WC gives KMg3ZnAsO3 [Amm2] (remark: doubtful: the cell and its end members may not have kept one structure) an energy of mixing ΔE_mix (reference states: KZn4AsO3 and KMg4AsO3, both in space group P-6m2) of -22.96 meV atom⁻¹.